Simulation summary

Formula  System  Theory  Remark  Result
amorphous In-Ga oxide (In:Ga = 1:5)  O atom (neighbours Ga at 1.91 Å (which has 5 O), Ga at 1.93 Å (5 O), Ga at 1.94 Å (5 O)), defect-free, quenched sample 8, 1 eV broadening, energy scale calibrated to ZnO's measured peak  r²SCAN with a full core hole  not checked against measurements; a learned potential made the glass  maximum cross-section σ_max of the 1st of 4 O K-edge absorption peaks 0.89 Mb; O K-edge absorption cross section at the 2nd of 4 peaks 0.83 Mb; O K-edge NEXAFS cross section at the 3rd of 4 maxima 1.00 Mb; O K-edge XAS intensity at the top of peak 4 of 4 (as a cross section) 0.47 Mb
amorphous oxide of Ga and Zn in the atomic ratio 1:5  O atom (neighbours Ga at 1.79 Å (which has 4 O), Zn at 1.92 Å (4 O), Zn at 1.93 Å (4 O)), sample 2, generated by quenching, no defect introduced, smeared by 1 eV, energy axis anchored to the peak position measured for ZnO  r²SCAN with half a core hole  not checked against measurements; a learned potential made the glass  maximum cross-section σ_max of the 1st of 2 O K-edge absorption peaks 1.30 Mb; O K-edge absorption cross section at the 2nd of 2 peaks 0.53 Mb
amorphous mixed oxide of indium, gallium and zinc in the atomic proportions 1:2:1  O atom (neighbours Ga at 1.81 Å (which has 4 O), In at 2.01 Å (5 O), Zn at 2.48 Å (5 O)), sample 6, generated by quenching, no defect introduced, smeared by 1 eV, energy axis anchored to the peak position measured for ZnO  r²SCAN with a full core hole  not checked against measurements; a learned potential made the glass  maximum cross-section σ_max of the 1st of 3 O K-edge absorption peaks 0.87 Mb; O K-edge absorption cross section at the 2nd of 3 peaks 0.84 Mb; O K-edge NEXAFS cross section at the 3rd of 3 maxima 0.43 Mb
amorphous oxide of In and Ga in the atomic ratio 1:2  O atom (neighbours Ga at 1.81 Å (which has 4 O), In at 2.08 Å (5 O), In at 2.26 Å (5 O); 2.54 Å from the defect) at an O vacancy (charge 0; the missing O was bonded to 2 In and 1 Ga; nearest metals Ga at 1.5 Å, In at 1.8 Å, In at 2.3 Å, Ga at 3.4 Å and Ga at 3.4 Å), 1 eV broadening applied, energy calibrant: measured ZnO peak  r²SCAN with a full core hole  not checked against measurements; a learned potential made the glass  maximum cross-section σ_max of the 1st of 3 O K-edge absorption peaks 1.01 Mb; O K-edge absorption cross section at the 2nd of 3 peaks 0.72 Mb; O K-edge NEXAFS cross section at the 3rd of 3 maxima 0.54 Mb
amorphous mixed oxide of indium, gallium and zinc in the atomic proportions 1:1:2  O atom (neighbours Ga at 1.88 Å (which has 4 O), Zn at 2.06 Å (4 O), In at 2.15 Å (6 O), In at 2.44 Å (6 O)), sample 5, generated by quenching, no defect introduced, smeared by 1 eV, energy axis anchored to the peak position measured for ZnO  r²SCAN with half a core hole  not checked against measurements; a learned potential made the glass  maximum cross-section σ_max of the 1st of 3 O K-edge absorption peaks 1.17 Mb; O K-edge absorption cross section at the 2nd of 3 peaks 1.15 Mb; O K-edge NEXAFS cross section at the 3rd of 3 maxima 0.46 Mb
amorphous Ga-Zn oxide (Ga:Zn = 1:2)  O atom (neighbours Zn at 1.96 Å (which has 4 O), Zn at 2.00 Å (4 O), Zn at 2.01 Å (4 O), Zn at 2.03 Å (5 O)), defect-free, quenched sample 7, 1 eV broadening, energy scale calibrated to ZnO's measured peak  r²SCAN with a full core hole  not checked against measurements; a learned potential made the glass  maximum cross-section σ_max of the 1st of 4 O K-edge absorption peaks 1.07 Mb; O K-edge absorption cross section at the 2nd of 4 peaks 0.96 Mb; O K-edge NEXAFS cross section at the 3rd of 4 maxima 0.52 Mb; O K-edge XAS intensity at the top of peak 4 of 4 (as a cross section) 0.57 Mb
amorphous mixed oxide of indium, gallium and zinc in the atomic proportions 5:1:3  O atom (neighbours Zn at 1.89 Å (which has 4 O), Zn at 2.01 Å (4 O), Zn at 2.02 Å (4 O), In at 2.31 Å (5 O); 3.3 Å from the defect) at an O vacancy (charge +2; the missing O was bonded to 2 In and 2 Zn; nearest metals In at 2.1 Å, Zn at 2.4 Å, In at 2.5 Å, Zn at 2.7 Å and Zn at 2.9 Å), 1 eV broadening applied, energy calibrant: measured ZnO peak  r²SCAN with half a core hole  not checked against measurements; a learned potential made the glass; includes a lasting rearrangement of the glass  maximum cross-section σ_max of the 1st of 4 O K-edge absorption peaks 1.26 Mb; O K-edge absorption cross section at the 2nd of 4 peaks 0.92 Mb; O K-edge NEXAFS cross section at the 3rd of 4 maxima 0.67 Mb; O K-edge XAS intensity at the top of peak 4 of 4 (as a cross section) 0.45 Mb
a-InGaZnO4 cooled at a rate of 270 × 10¹² K/s  O atom (neighbours Ga at 1.80 Å (which has 4 O), Zn at 2.00 Å (5 O), In at 2.11 Å (6 O)), sample 7, generated by quenching, no defect introduced, smeared by 1 eV, energy axis anchored to the peak position measured for ZnO  r²SCAN with half a core hole  not checked against measurements; a learned potential made the glass  maximum cross-section σ_max of the 1st of 3 O K-edge absorption peaks 1.03 Mb; O K-edge absorption cross section at the 2nd of 3 peaks 0.84 Mb; O K-edge NEXAFS cross section at the 3rd of 3 maxima 0.78 Mb